tetragonal Cd4S2TeSe (#119) by MACE-MPA-0 (machine-learned potential) → enthalpy of formation -0.42 eV atom⁻¹
tetragonal Mg5InGa (#123) by optB86b-vdW → enthalpy of formation -0.07 eV atom⁻¹
tetragonal Cr2IrAu5 (#139) by r²SCAN → enthalpy of formation 0.02 eV atom⁻¹
orthorhombic Sc2CoPt3Ag2 (#69) by r²SCAN → enthalpy of formation -0.63 eV atom⁻¹
orthorhombic Co3NiV2Si6 (#42) by AM05 → enthalpy of formation -0.55 eV atom⁻¹
trigonal Rb2SrO2 (#164) by SevenNet-l3i5 (machine-learned potential) → enthalpy of formation -1.63 eV atom⁻¹
orthorhombic MnPSe (#31) by r²SCAN → enthalpy of formation -0.30 eV atom⁻¹
HfTiNiW3 (R3m) by HSE → enthalpy of formation 0.07 eV atom⁻¹
trigonal SrLuZn2Ga2 (#164) by GGA-PBEsol → enthalpy of formation -0.49 eV atom⁻¹
rhombohedral AuCNS (#160) by GGA-PBEsol → enthalpy of formation 0.47 eV atom⁻¹
monoclinic Cd4MgZnSe5Te (#8) by r²SCAN → enthalpy of formation -0.82 eV atom⁻¹
trigonal SnSi5 (#156) by r²SCAN (remark: doubtful: it includes the strain energy of another functional's geometry) → enthalpy of formation 0.12 eV atom⁻¹
trigonal SrCaZn2Si2 (#164) by GGA-PBEsol → enthalpy of formation -0.47 eV atom⁻¹
rhombohedral RbYSeTe (#160) by HSE (remark: doubtful: it includes the strain energy of another functional's geometry) → enthalpy of formation -1.78 eV atom⁻¹
rhombohedral ZrSc3Mo6Cr2 (#160) by AM05 (remark: doubtful: it includes the strain energy of another functional's geometry) → enthalpy of formation 0.03 eV atom⁻¹
monoclinic Zr3Te4Se2 (#8) by rVV10 → enthalpy of formation -0.99 eV atom⁻¹
rhombohedral Pb3MgS3Se (#160) by PET-MAD-S 1.6 (machine-learned potential) → enthalpy of formation -0.90 eV atom⁻¹
CsYZnSe3 (Cmcm) by optB88-vdW (remark: doubtful: it includes the strain energy of another functional's geometry) → enthalpy of formation -1.60 eV atom⁻¹
triclinic Be2Al2Si2P5N (#1) by r2SCAN+D3(BJ) (remark: doubtful: it includes the strain energy of another functional's geometry) → enthalpy of formation -0.52 eV atom⁻¹
rhombohedral ZnPbAs2 (#160) by HSE (remark: doubtful: it includes the strain energy of another functional's geometry) → enthalpy of formation -0.08 eV atom⁻¹
HgInAlTe4 (I-4) by SCAN (remark: doubtful: it includes the strain energy of another functional's geometry) → enthalpy of formation -0.40 eV atom⁻¹
monoclinic Ga2TeSe (#6) by LDA → enthalpy of formation -0.44 eV atom⁻¹
tetragonal MoRu3Al2 (#123) by AM05 → enthalpy of formation -0.46 eV atom⁻¹
tetragonal Ni4AgAl5 (#123) by OFR2 → enthalpy of formation -0.54 eV atom⁻¹